r²SCAN+rVV10 gives CNSOF5 (space group Pnma, no. 62) a B_0 of 12 GPa. r²SCAN+rVV10 predicts that Cu8Mg16PdIn7Se32 (space group P1) has a G of 17 GPa and an elastic modulus of 45 GPa.